{"formula": "ferroelectric o-phase (Pca21) HfO₂ (001) layer between two grounded N-terminated TaN (111) contacts", "case": "film of 8 cation layers, rocksalt TaN strained to the film lattice, monodomain with sharp interfaces, P relative to cubic fluorite, layers numbered from one interface to the other in the direction of P", "xc": "r²SCAN+rVV10", "remark": "not checked against measurements; an electrode reconstructed", "polar cation–anion off-centring along the film normal in cation layer 2 [Å]": 0.38, "polar cation–anion off-centring along the film normal in cation layer 3 [Å]": 0.38, "polar cation–anion off-centring along the film normal in cation layer 4 [Å]": 0.38, "polar cation–anion off-centring along the film normal in cation layer 5 [Å]": 0.38, "polar cation–anion off-centring along the film normal in cation layer 6 [Å]": 0.40, "polar cation–anion off-centring along the film normal in cation layer 7 [Å]": 0.40}
{"formula": "a shorted capacitor of polar (Pca21) Hf0.5Zr0.5O2 (001) between W(110) electrodes", "case": "8 cation planes thick, ordered alloy, bcc W strained to fit the film, abrupt single-domain model, polarization counted from cubic fluorite, with Al in place of all the outermost cations and 1/2 O removed for each outermost cation at its top interface, polarized toward the top interface, planes counted from the interface that the polarization points away from", "xc": "r²SCAN+rVV10", "remark": "not checked against measurements", "polar cation–anion off-centring along the film normal in cation layer 2 [Å]": 0.28, "polar cation–anion off-centring along the film normal in cation layer 3 [Å]": 0.29, "polar cation–anion off-centring along the film normal in cation layer 4 [Å]": 0.29, "polar cation–anion off-centring along the film normal in cation layer 5 [Å]": 0.30, "polar cation–anion off-centring along the film normal in cation layer 6 [Å]": 0.30, "polar cation–anion off-centring along the film normal in cation layer 7 [Å]": 0.31}
{"formula": "a shorted capacitor of polar (Pca21) Hf0.5Zr0.5O2 (001) between Ti-ended TiN(111) electrodes", "case": "8 cation planes thick, ordered alloy, rock-salt TiN strained to fit the film, abrupt single-domain model, polarization counted from cubic fluorite, with 1 O removed for each outermost cation at its top interface, polarized away from the top interface, planes counted from the interface that the polarization points away from", "xc": "r²SCAN+rVV10", "remark": "not checked against measurements; the film became distorted at an interface", "polar cation–anion off-centring along the film normal in cation layer 2 [Å]": 0.23, "polar cation–anion off-centring along the film normal in cation layer 3 [Å]": 0.25, "polar cation–anion off-centring along the film normal in cation layer 4 [Å]": 0.25, "polar cation–anion off-centring along the film normal in cation layer 5 [Å]": 0.25, "polar cation–anion off-centring along the film normal in cation layer 6 [Å]": 0.25, "polar cation–anion off-centring along the film normal in cation layer 7 [Å]": 0.17}
{"formula": "ferroelectric o-phase (Pca21) Hf₀.₅Zr₀.₅O₂ (001) layer between two grounded C-terminated TiC (111) contacts", "case": "8 cation planes thick, ordered alloy, rock-salt TiC strained to fit the film, single domain, polarization counted from cubic fluorite, planes counted from the interface that the polarization points away from", "xc": "r²SCAN+rVV10", "remark": "not checked against measurements; an electrode reconstructed; an interface reacted", "polar cation–anion off-centring along the film normal in cation layer 2 [Å]": 0.28, "polar cation–anion off-centring along the film normal in cation layer 3 [Å]": 0.31, "polar cation–anion off-centring along the film normal in cation layer 4 [Å]": 0.31, "polar cation–anion off-centring along the film normal in cation layer 5 [Å]": 0.32, "polar cation–anion off-centring along the film normal in cation layer 6 [Å]": 0.33, "polar cation–anion off-centring along the film normal in cation layer 7 [Å]": 0.32}
{"formula": "MFM capacitor at 0 V (ferroelectric: Pca21 Hf₀.₅Zr₀.₅O₂ (001), both electrodes: Si-terminated CoSi₂ (001))", "case": "8 cation planes thick, ordered alloy, fluorite-type CoSi2 strained to fit the film, abrupt single-domain model, polarization counted from cubic fluorite, planes counted from the interface that the polarization points away from", "xc": "r²SCAN+rVV10", "remark": "not checked against measurements; the electrode is strained by up to 5.1%", "polar cation–anion off-centring along the film normal in cation layer 2 [Å]": 0.29, "polar cation–anion off-centring along the film normal in cation layer 3 [Å]": 0.29, "polar cation–anion off-centring along the film normal in cation layer 4 [Å]": 0.29, "polar cation–anion off-centring along the film normal in cation layer 5 [Å]": 0.29, "polar cation–anion off-centring along the film normal in cation layer 6 [Å]": 0.30, "polar cation–anion off-centring along the film normal in cation layer 7 [Å]": 0.28}
{"formula": "a shorted capacitor of polar (Pca21) ZrO2 (001) between CoAl(110) electrodes", "case": "8 cation planes thick, CsCl-type CoAl strained to fit the film, abrupt single-domain model, polarization counted from cubic fluorite, planes counted from the interface that the polarization points away from", "xc": "r²SCAN+rVV10", "remark": "not checked against measurements; the electrode is strained by up to 6.5%", "polar cation–anion off-centring along the film normal in cation layer 2 [Å]": 0.34, "polar cation–anion off-centring along the film normal in cation layer 3 [Å]": 0.34, "polar cation–anion off-centring along the film normal in cation layer 4 [Å]": 0.34, "polar cation–anion off-centring along the film normal in cation layer 5 [Å]": 0.35, "polar cation–anion off-centring along the film normal in cation layer 6 [Å]": 0.36, "polar cation–anion off-centring along the film normal in cation layer 7 [Å]": 0.37}
{"formula": "a shorted capacitor of polar (Pca21) Hf0.5Zr0.5O2 (001) between Mo(110) electrodes", "case": "8 cation planes thick, ordered alloy, bcc Mo strained to fit the film, abrupt single-domain model, polarization counted from cubic fluorite, with 1/6 O removed for each outermost cation at its top interface, polarized toward the top interface, planes counted from the interface that the polarization points away from", "xc": "r²SCAN+rVV10", "remark": "not checked against measurements", "polar cation–anion off-centring along the film normal in cation layer 2 [Å]": 0.27, "polar cation–anion off-centring along the film normal in cation layer 3 [Å]": 0.29, "polar cation–anion off-centring along the film normal in cation layer 4 [Å]": 0.29, "polar cation–anion off-centring along the film normal in cation layer 5 [Å]": 0.29, "polar cation–anion off-centring along the film normal in cation layer 6 [Å]": 0.30, "polar cation–anion off-centring along the film normal in cation layer 7 [Å]": 0.30}
{"formula": "ferroelectric o-phase (Pca21) Hf₀.₅Zr₀.₅O₂ (001) layer between two grounded Ta-terminated TaN (111) contacts", "case": "6 cation planes thick, ordered alloy, rock-salt TaN strained to fit the film, abrupt single-domain model, polarization counted from cubic fluorite, planes counted from the interface that the polarization points away from", "xc": "r²SCAN+rVV10", "remark": "not checked against measurements; an electrode reconstructed", "polar cation–anion off-centring along the film normal in cation layer 2 [Å]": 0.32, "polar cation–anion off-centring along the film normal in cation layer 3 [Å]": 0.33, "polar cation–anion off-centring along the film normal in cation layer 4 [Å]": 0.34, "polar cation–anion off-centring along the film normal in cation layer 5 [Å]": 0.33}
{"formula": "zero-bias MIM junction of FE ZrO₂(001) (Pca2_1) with Nb(110) on both sides", "case": "8 cation planes thick, bcc Nb strained to fit the film, abrupt single-domain model, polarization counted from cubic fluorite, planes counted from the interface that the polarization points away from", "xc": "r²SCAN+rVV10", "remark": "not checked against measurements", "polar cation–anion off-centring along the film normal in cation layer 2 [Å]": 0.26, "polar cation–anion off-centring along the film normal in cation layer 3 [Å]": 0.27, "polar cation–anion off-centring along the film normal in cation layer 4 [Å]": 0.27, "polar cation–anion off-centring along the film normal in cation layer 5 [Å]": 0.28, "polar cation–anion off-centring along the film normal in cation layer 6 [Å]": 0.27, "polar cation–anion off-centring along the film normal in cation layer 7 [Å]": 0.27}
{"formula": "a shorted capacitor of polar (Pca21) HfO2 (001) between N-ended WN(0001) electrodes", "case": "8 cation planes thick, NiAs-type WN strained to fit the film, abrupt single-domain model, polarization counted from cubic fluorite, planes counted from the interface that the polarization points away from", "xc": "r²SCAN+rVV10", "remark": "not checked against measurements; the electrode is strained by up to 6.7%; an electrode reconstructed", "polar cation–anion off-centring along the film normal in cation layer 2 [Å]": 0.43, "polar cation–anion off-centring along the film normal in cation layer 3 [Å]": 0.43, "polar cation–anion off-centring along the film normal in cation layer 4 [Å]": 0.44, "polar cation–anion off-centring along the film normal in cation layer 5 [Å]": 0.44, "polar cation–anion off-centring along the film normal in cation layer 6 [Å]": 0.45, "polar cation–anion off-centring along the film normal in cation layer 7 [Å]": 0.46}
{"formula": "zero-bias MIM junction of FE Hf₀.₅Zr₀.₅O₂(001) (Pca2_1) with Ir(111) on both sides", "case": "8-cation-layer ordered-alloy film, fcc Ir coherently strained to it, single domain, atomically abrupt interfaces, cubic fluorite as the polarization reference, P pointing from layer 1 to the last layer", "xc": "r²SCAN+rVV10", "remark": "not checked against measurements; the electrode is strained by up to 6.7%", "polar cation–anion off-centring along the film normal in cation layer 2 [Å]": 0.29, "polar cation–anion off-centring along the film normal in cation layer 3 [Å]": 0.30, "polar cation–anion off-centring along the film normal in cation layer 4 [Å]": 0.31, "polar cation–anion off-centring along the film normal in cation layer 5 [Å]": 0.31, "polar cation–anion off-centring along the film normal in cation layer 6 [Å]": 0.32, "polar cation–anion off-centring along the film normal in cation layer 7 [Å]": 0.34}
{"formula": "ferroelectric o-phase (Pca21) ZrO₂ (001) layer between two grounded N-terminated TaN (111) contacts", "case": "8 cation planes thick, rock-salt TaN strained to fit the film, abrupt single-domain model, polarization counted from cubic fluorite, polarity named as it started, planes counted from the interface that the polarization points away from", "xc": "r²SCAN+rVV10", "remark": "not checked against measurements; the film didn't stay uniform, so its phase and any polarization are only the starting ones; an electrode reconstructed", "polar cation–anion off-centring along the film normal in cation layer 2 [Å]": 0.50, "polar cation–anion off-centring along the film normal in cation layer 3 [Å]": 0.51, "polar cation–anion off-centring along the film normal in cation layer 4 [Å]": 0.54, "polar cation–anion off-centring along the film normal in cation layer 5 [Å]": 0.54, "polar cation–anion off-centring along the film normal in cation layer 6 [Å]": 0.55, "polar cation–anion off-centring along the film normal in cation layer 7 [Å]": 0.55}
{"formula": "zero-bias MIM junction of FE Hf₀.₅Zr₀.₅O₂(001) (Pca2_1) with Ru(0001) on both sides", "case": "8 cation planes thick, ordered alloy, hcp Ru strained to fit the film, abrupt single-domain model, polarization counted from cubic fluorite, polarized from bottom to top, with one O vacancy in the outermost layer at the bottom interface, one per 79 Å², neutral cell, planes counted from the interface that the polarization points away from", "xc": "r²SCAN+rVV10", "remark": "not checked against measurements; the electrode is strained by up to 5.9%", "polar cation–anion off-centring along the film normal in cation layer 2 [Å]": 0.32, "polar cation–anion off-centring along the film normal in cation layer 3 [Å]": 0.32, "polar cation–anion off-centring along the film normal in cation layer 4 [Å]": 0.32, "polar cation–anion off-centring along the film normal in cation layer 5 [Å]": 0.33, "polar cation–anion off-centring along the film normal in cation layer 6 [Å]": 0.33, "polar cation–anion off-centring along the film normal in cation layer 7 [Å]": 0.35}
{"formula": "a shorted capacitor of polar (Pca21) Hf0.5Zr0.5O2 (001) between IrAl(110) electrodes", "case": "8 cation planes thick, ordered alloy, CsCl-type IrAl strained to fit the film, abrupt single-domain model, polarization counted from cubic fluorite, planes counted from the interface that the polarization points away from", "xc": "r²SCAN+rVV10", "remark": "not checked against measurements", "polar cation–anion off-centring along the film normal in cation layer 2 [Å]": 0.28, "polar cation–anion off-centring along the film normal in cation layer 3 [Å]": 0.30, "polar cation–anion off-centring along the film normal in cation layer 4 [Å]": 0.30, "polar cation–anion off-centring along the film normal in cation layer 5 [Å]": 0.30, "polar cation–anion off-centring along the film normal in cation layer 6 [Å]": 0.31, "polar cation–anion off-centring along the film normal in cation layer 7 [Å]": 0.32}
{"formula": "zero-bias MIM junction of FE HfO₂(001) (Pca2_1) with Mo(110) on both sides", "case": "8 cation planes thick, bcc Mo strained to fit the film, abrupt single-domain model, polarization counted from cubic fluorite, planes counted from the interface that the polarization points away from", "xc": "r²SCAN+rVV10", "remark": "not checked against measurements", "polar cation–anion off-centring along the film normal in cation layer 2 [Å]": 0.29, "polar cation–anion off-centring along the film normal in cation layer 3 [Å]": 0.30, "polar cation–anion off-centring along the film normal in cation layer 4 [Å]": 0.30, "polar cation–anion off-centring along the film normal in cation layer 5 [Å]": 0.30, "polar cation–anion off-centring along the film normal in cation layer 6 [Å]": 0.31, "polar cation–anion off-centring along the film normal in cation layer 7 [Å]": 0.31}
{"formula": "zero-bias MIM junction of FE Hf₀.₅Zr₀.₅O₂(001) (Pca2_1) with Al(111) on both sides", "case": "8-cation-layer ordered-alloy film, fcc Al coherently strained to it, single domain, atomically abrupt interfaces, cubic fluorite as the polarization reference, P pointing from layer 1 to the last layer", "xc": "r²SCAN+rVV10", "remark": "not checked against measurements; the electrode is strained by up to 6.9%", "polar cation–anion off-centring along the film normal in cation layer 2 [Å]": 0.29, "polar cation–anion off-centring along the film normal in cation layer 3 [Å]": 0.30, "polar cation–anion off-centring along the film normal in cation layer 4 [Å]": 0.30, "polar cation–anion off-centring along the film normal in cation layer 5 [Å]": 0.30, "polar cation–anion off-centring along the film normal in cation layer 6 [Å]": 0.31, "polar cation–anion off-centring along the film normal in cation layer 7 [Å]": 0.31}
{"formula": "a shorted capacitor of polar (Pca21) Hf0.5Zr0.5O2 (001) between SrO-ended SrVO3(001) electrodes", "case": "8 cation planes thick, ordered alloy, cubic perovskite SrVO3 strained to fit the film, abrupt single-domain model, polarization counted from cubic fluorite, planes counted from the interface that the polarization points away from", "xc": "r²SCAN+rVV10", "remark": "not checked against measurements; the electrode is strained by up to 6.8%", "polar cation–anion off-centring along the film normal in cation layer 2 [Å]": 0.33, "polar cation–anion off-centring along the film normal in cation layer 3 [Å]": 0.33, "polar cation–anion off-centring along the film normal in cation layer 4 [Å]": 0.33, "polar cation–anion off-centring along the film normal in cation layer 5 [Å]": 0.33, "polar cation–anion off-centring along the film normal in cation layer 6 [Å]": 0.34, "polar cation–anion off-centring along the film normal in cation layer 7 [Å]": 0.37}
{"formula": "polar o-phase (Pca21) Hf₀.₅Zr₀.₅O₂(001) with RhAl(110) top and bottom contacts shorted together", "case": "8 cation planes thick, ordered alloy, CsCl-type RhAl strained to fit the film, abrupt single-domain model, polarization counted from cubic fluorite, polarized from bottom to top, with one O vacancy in the outermost layer at the top interface, one per 79 Å², neutral cell, planes counted from the interface that the polarization points away from", "xc": "r²SCAN+rVV10", "remark": "not checked against measurements", "polar cation–anion off-centring along the film normal in cation layer 2 [Å]": 0.30, "polar cation–anion off-centring along the film normal in cation layer 3 [Å]": 0.31, "polar cation–anion off-centring along the film normal in cation layer 4 [Å]": 0.31, "polar cation–anion off-centring along the film normal in cation layer 5 [Å]": 0.32, "polar cation–anion off-centring along the film normal in cation layer 6 [Å]": 0.32, "polar cation–anion off-centring along the film normal in cation layer 7 [Å]": 0.33}
{"formula": "MFM capacitor at 0 V (ferroelectric: Pca21 HfO₂ (001), both electrodes: Si-terminated MoSi₂ (001))", "case": "8 cation planes thick, tetragonal MoSi2 strained to fit the film, abrupt single-domain model, polarization counted from cubic fluorite, planes counted from the interface that the polarization points away from", "xc": "r²SCAN+rVV10", "remark": "not checked against measurements", "polar cation–anion off-centring along the film normal in cation layer 2 [Å]": 0.31, "polar cation–anion off-centring along the film normal in cation layer 3 [Å]": 0.32, "polar cation–anion off-centring along the film normal in cation layer 4 [Å]": 0.33, "polar cation–anion off-centring along the film normal in cation layer 5 [Å]": 0.33, "polar cation–anion off-centring along the film normal in cation layer 6 [Å]": 0.34, "polar cation–anion off-centring along the film normal in cation layer 7 [Å]": 0.35}
{"formula": "ferroelectric o-phase (Pca21) Hf₀.₅Zr₀.₅O₂ (001) layer between two grounded Zr-terminated ZrB₂ (0001) contacts", "case": "8 cation planes thick, ordered alloy, AlB2-type ZrB2 strained to fit the film, abrupt single-domain model, polarization counted from cubic fluorite, planes counted from the interface that the polarization points away from", "xc": "r²SCAN+rVV10", "remark": "not checked against measurements; the film became distorted at an interface", "polar cation–anion off-centring along the film normal in cation layer 2 [Å]": 0.24, "polar cation–anion off-centring along the film normal in cation layer 3 [Å]": 0.26, "polar cation–anion off-centring along the film normal in cation layer 4 [Å]": 0.26, "polar cation–anion off-centring along the film normal in cation layer 5 [Å]": 0.26, "polar cation–anion off-centring along the film normal in cation layer 6 [Å]": 0.26, "polar cation–anion off-centring along the film normal in cation layer 7 [Å]": 0.17}
{"formula": "a shorted capacitor of polar (Pca21) Hf0.5Zr0.5O2 (001) between Si-ended MoSi2(001) electrodes", "case": "8 cation planes thick, ordered alloy, tetragonal MoSi2 strained to fit the film, abrupt single-domain model, polarization counted from cubic fluorite, polarized from bottom to top, with one O moved from the film's outermost layer into the electrode at the bottom interface, one per 53 Å², neutral cell, planes counted from the interface that the polarization points away from", "xc": "r²SCAN+rVV10", "remark": "not checked against measurements", "polar cation–anion off-centring along the film normal in cation layer 2 [Å]": 0.33, "polar cation–anion off-centring along the film normal in cation layer 3 [Å]": 0.34, "polar cation–anion off-centring along the film normal in cation layer 4 [Å]": 0.34, "polar cation–anion off-centring along the film normal in cation layer 5 [Å]": 0.35, "polar cation–anion off-centring along the film normal in cation layer 6 [Å]": 0.35, "polar cation–anion off-centring along the film normal in cation layer 7 [Å]": 0.37}
{"formula": "ferroelectric o-phase (Pca21) ZrO₂ (001) layer between two grounded Ti-terminated TiN (111) contacts", "case": "film of 6 cation layers, rocksalt TiN strained to the film lattice, monodomain with sharp interfaces, P relative to cubic fluorite, layers numbered from one interface to the other in the direction of P", "xc": "r²SCAN+rVV10", "remark": "not checked against measurements", "polar cation–anion off-centring along the film normal in cation layer 2 [Å]": 0.21, "polar cation–anion off-centring along the film normal in cation layer 3 [Å]": 0.23, "polar cation–anion off-centring along the film normal in cation layer 4 [Å]": 0.22, "polar cation–anion off-centring along the film normal in cation layer 5 [Å]": 0.22}